First-principles data

ωB97M-V/SMD//B3LYP-D4 gives the aqueous cleavage of the Si-Si bond of SiH3-SiH3 (a cluster model of silicon) by HF2⁻ (3 further explicit waters, etchant at 1 mol/L, associative path) (remark: this method missed its lab check; no saddle was found, so a constrained structure stands in for it) an electronic energy of TS2 (Si–Si bond cleavage) relative to separated reactants of 46.3 kJ mol⁻¹. ωB97M-V/SMD//B3LYP-D4 gives the SiH(GeH3)2-SiH3/F⁻ etch reaction (SiGe cluster model, Si-Si bond breaking, aqueous) (3 further explicit waters, etchant at 1 mol/L, associative path) (remark: this method missed its lab check; no saddle was found, so a constrained structure stands in for it) an electronic energy of TS2 (Si–Si bond cleavage) relative to separated reactants of 40.2 kJ mol⁻¹. ωB97M-V/SMD//B3LYP-D4 gives the wet-chemical oxidation of the Si-H bond in a Si(SiH3)3-H cluster representing silicon by aqueous HO2⁻ (3 further explicit waters, etchant at 1 mol/L, multistep oxidation) (remark: this method missed its lab check; probably too high, as this functional overestimates saddles with a long O-O bond) an electronic energy of the second transition state relative to the separated reactants (H-O forms, Si-H breaks, O-O breaks and H transfer) of 39.7 kJ/mol. ωB97M-V/SMD//B3LYP-D4 gives HF2⁻-induced splitting of SiH2(OH)-Ge(GeH3)3 (SiGe model cluster) at its Si–Ge bond under aqueous conditions (3 further explicit waters, etchant at 1 mol/L, associative path) (remark: this method missed its lab check; the vibrations don't confirm a saddle) a second-step (Si–Ge bond scission) transition-state electronic energy relative to the reactants at infinite separation of -39.2 kJ mol⁻¹. ωB97M-V/SMD//B3LYP-D4 predicts that the aqueous oxidation of the Ge-H bond of Ge(SiH3)2F-H (a cluster model of SiGe) by HO2⁻ (3 further explicit waters, etchant at 1 mol/L, multistep oxidation) (remark: this method missed its lab check; probably too high, as this functional overestimates saddles with a long O-O bond) has an electronic energy of the second transition state relative to the separated reactants (Ge-O forms, H-O forms, Ge-H breaks, O-O breaks and H transfer) of 46.4 kJ/mol.